DFT results

Compound	Case	Method	Remark	Result
amorphous In-Ga mixed oxide with a molar In-to-Ga ratio of 1:2	O atom (bonded to 3 Ga; 3.14 Å from the defect) at an O vacancy holding two H (charge +2; as one H on metal and a hydroxyl; the missing O was bonded to 2 In and 1 Ga; nearest metals Ga at 1.9 Å, In at 2.3 Å, In at 2.4 Å, In at 3.4 Å and Ga at 3.5 Å)	HSE06 on r²SCAN geometries	such values missed their lab check; a learned potential made the glass; includes a lasting rearrangement of the glass	¹⁷O quadrupolar coupling constant C_Q 5.61 MHz
amorphous Ga-Zn oxide (Ga:Zn = 1:2)	O atom (bonded to 1 Ga and 3 Zn; 3.84 Å from the defect) at interstitial H (charge +1; as a hydroxyl; nearest metals Ga at 2.2 Å, Ga at 2.4 Å, Zn at 2.5 Å, Zn at 2.7 Å and Zn at 2.9 Å)	r2SCAN meta-GGA	such values missed their lab check; a learned potential made the glass	¹⁷O quadrupolar coupling constant C_Q -2.17 MHz; asymmetry parameter η of the electric field gradient tensor 0.73
amorphous Ga-Zn mixed oxide with a molar Ga-to-Zn ratio of 2:1	O atom (bonded to 1 Ga and 2 Zn; to 1 Ga and 3 Zn without the defect; 3.19 Å from the defect) at interstitial H (charge -1; as a hydroxyl; nearest metals Ga at 2.4 Å, Zn at 2.5 Å, Zn at 3.1 Å, Ga at 3.1 Å and Zn at 3.2 Å)	r2SCAN meta-GGA	such values missed their lab check; a learned potential made the glass; it may ionize in a larger cell; metals trap two of the electrons	¹⁷O quadrupolar coupling constant C_Q 4.91 MHz; asymmetry parameter η of the electric field gradient tensor 0.53
amorphous In-Ga-Zn oxide (In:Ga:Zn = 5:1:6)	O atom (bonded to 2 In and 1 Zn; to 2 In and 2 Zn without the defect; 1.51 Å from the defect) at interstitial H (charge -1; as a hydroxyl; nearest metals Zn at 2.2 Å, Zn at 2.4 Å, In at 2.5 Å, Zn at 2.7 Å and In at 2.7 Å)	HSE06 on r²SCAN geometries	such values missed their lab check; a learned potential made the glass; it may ionize in a larger cell; metals trap two of the electrons, and in HSE06 such forms are almost never as stable as charge +1	¹⁷O quadrupolar coupling constant C_Q 3.04 MHz
non-crystalline In–Ga–Zn oxide with [In]:[Ga]:[Zn] = 1:4:1	O atom (bonded to 2 Ga; to 3 Ga without the defect; 2.60 Å from the defect) at an O vacancy holding two H (charge 0; as two H on metals; the missing O was bonded to 2 Ga and 1 Zn; nearest metals Ga at 1.8 Å, Ga at 2.4 Å, Zn at 2.6 Å, Ga at 3.0 Å and Ga at 3.6 Å)	LAK on r²SCAN geometries	such values missed their lab check; a learned potential made the glass; includes a lasting rearrangement of the glass	¹⁷O quadrupolar coupling constant C_Q -4.42 MHz
non-crystalline In–Ga–Zn oxide with [In]:[Ga]:[Zn] = 2:3:1	O atom (bonded to 2 Ga and 1 Zn; 1.67 Å from the defect) at interstitial H (charge +1; as a hydroxyl; nearest metals Ga at 2.4 Å, Ga at 2.5 Å, Ga at 2.6 Å, In at 2.8 Å and Zn at 2.8 Å)	r2SCAN meta-GGA	such values missed their lab check; a learned potential made the glass	¹⁷O quadrupolar coupling constant C_Q -4.73 MHz; asymmetry parameter η of the electric field gradient tensor 0.41
amorphous In-Ga mixed oxide with a molar In-to-Ga ratio of 1:5	O atom (bonded to 1 In and 2 Ga at 1.86 to 2.20 Å) (the lower in coupling of 2 such), undefected host, quenched structure no. 8	r²SCAN with semicore states	such values missed their lab check; a learned potential made the glass	¹⁷O quadrupolar coupling constant C_Q 3.44 MHz
amorphous Ga-Zn mixed oxide with a molar Ga-to-Zn ratio of 5:1	O atom (bonded to 2 Ga and 1 Zn; to 3 Ga and 1 Zn without the defect; 3.19 Å from the defect) at interstitial H (charge +1; as a hydroxyl; nearest metals Ga at 2.4 Å, Ga at 2.4 Å, Ga at 2.6 Å, Zn at 2.7 Å and Zn at 3.1 Å)	r2SCAN meta-GGA	such values missed their lab check; a learned potential made the glass	¹⁷O quadrupolar coupling constant C_Q 4.37 MHz; asymmetry parameter η of the electric field gradient tensor 0.37